With r2SCANh, we obtain for orthorhombic silver chromium zirconium sulfide (AgCrZrS4) in Imma a computed Eg (direct) of 1.44 eV, a density of 4.37 g/cm³ and an energy relative to competing phases of 7 meV/atom. Calculations on orthorhombic Mg2AgGa3 intermetallic in Pmm2 with r2SCAN meta-GGA yield a formation energy per atom of -0.1 eV per atom. Calculations on the (331) cubic stannic sulfide surface in Fd-3m with r2SCAN meta-GGA (remark: perhaps lowered by a distortion) yield a surface energy σ of 0.5 J/m2. Calculations on the (111) L12-ordered CoNi3 surface with r2SCAN meta-GGA yield an electron work function of 4.9 eV. Calculations on orthorhombic holmium orthochromite with r2SCAN+rVV10 yield an electron effective mass for density of states calculations of 3.75 m₀, a DOS effective mass md* for holes of 9.86 m₀, a minimum CB to CB+1 separation ΔE_min around the CBM of 0.00 eV, a minimum directional electron effective mass of 1.20 m₀, a largest principal value of the conduction-band effective mass tensor of 1.51 m₀ and an abs(Ec↑ − Ec↓) of 0.00 eV. With r2SCAN meta-GGA, we obtain for the (210) orthorhombic tungsten digermanide surface in Pnma a surface energy σ of 1.9 J/m2. Calculations on TiRhAl5 in P4/mmm with r2SCAN meta-GGA yield a net magnetic moment μ of 0.0 μB per atom. With r2SCAN meta-GGA, we obtain for the (311) surface plane of orthorhombic titanium vanadium oxide (Ti2VO4) in Fdd2 a surface energy σ of 1.5 J/m2. Calculations on rhombohedral indium chromium fluoride (In3CrF6) in R-3 with r2SCAN+U yield a modulus of rigidity (G) of 9 GPa and an E of 24 GPa. With the study of adsorption in HSE06+D4 (starting from r2SCAN's structures), we obtain for the (11-20) rhombohedral CdInSbTe surface in R3m an E_ads(H) from HSE06+D4 of 0.71 eV. Calculations on hexagonal YPd6Ga4 intermetallic in P-6m2 with r2SCAN meta-GGA yield a formation energy per atom of -0.8 eV per atom. With r2SCAN, against HSE06's band edges, we obtain for interstitial H in Pb3GeO5 in P21 a position of the defect's donor level below E_CBM of 0.62 eV, an acceptor level above the VBM of 2.69 eV, an ionization energy of the deepest defect level, measured from the nearer band edge of 0.62 eV and a formation energy of interstitial H⁺ with the Fermi level at the valence band maximum (H2 gas reference) of -1.26 eV.